* H-passivated GaN(0001) (2×2) surface with N adatoms, reaction Zn(C2H5)2(g) + H* → ZnC2H5* + C2H6(g) (exchange with a surface group; the molecule's C atom bonds to the surface group's H atom, and the rest of the molecule stays on the surface) at a surface N adatom, slab model with a 1.05 nm² lateral cell: transition-state theory on HSE06-D3(BJ)//r2SCAN+rVV10 (remark: not checked against measurements; a lower path may exist) log10 of the rate of crossing the barrier in s⁻¹ (from the gas at 1 Torr, per free site, 700 °C) -1.6, log10 of the rate of crossing the barrier in s⁻¹ (from the gas at 1 Torr, per free site, 900 °C) -0.9, log10 of the rate of crossing the barrier in s⁻¹ (from the gas at 1 Torr, per free site, 1100 °C) -0.4, log10 of the rate constant of crossing the barrier in s⁻¹ (from the adsorbed state, 700 °C) 6.0, log10 of the rate constant of crossing the barrier in s⁻¹ (from the adsorbed state, 900 °C) 7.2, log10 of the rate constant of crossing the barrier in s⁻¹ (from the adsorbed state, 1100 °C) 8.1